{"compound": "ordered K1.5Na0.5WO4", "space_group": "C2/c", "method": "r²SCAN+rVV10", "magnetic moment per atom [μ_B/atom]": 0.00}
{"compound": "Rh4Sb3Te5", "space_group": "R3", "method": "r2SCAN", "magnetic moment per atom [μ_B/atom]": 0.00}
{"compound": "ordered ScIn0.75Al0.25", "space_group": "Im-3m", "method": "r2SCAN", "remark": "the magnetic order is undecided", "magnetic moment per atom [μ_B/atom]": 0.00}
{"compound": "spinel Cu2GeO4", "method": "r2SCAN", "magnetic moment per atom [μ_B/atom]": 0.00}
{"compound": "ordered Cd0.2Zn0.8Se", "space_group": "I-4m2", "method": "HSE06+D3", "magnetic moment per atom [μ_B/atom]": 0.00}
{"compound": "Y8MnTi4Sn3O28", "space_group": "P2/m", "method": "r²SCANh", "remark": "the magnetic order is undecided", "magnetic moment per atom [μ_B/atom]": 0.07}
{"compound": "CaAs2O6", "space_group": "P6_3/mcm", "method": "r2SCAN", "magnetic moment per atom [μ_B/atom]": 0.00}
{"compound": "Cr2SiO8", "space_group": "P-3", "method": "r²SCAN+rVV10", "magnetic moment per atom [μ_B/atom]": 0.00}
{"compound": "L-SbOF", "space_group": "Pnma", "method": "r2SCAN", "magnetic moment per atom [μ_B/atom]": 0.00}
{"compound": "LiLaPd2", "space_group": "Pmmn", "method": "r2SCAN", "magnetic moment per atom [μ_B/atom]": 0.00}
{"compound": "CuPtAsS2", "space_group": "Cmc2_1", "method": "r2SCAN", "magnetic moment per atom [μ_B/atom]": 0.00}
{"compound": "SmAlO3 (samarium aluminate)", "space_group": "Pnma", "method": "HSE06", "remark": "4f moments left out", "magnetic moment per atom [μ_B/atom]": 0.00}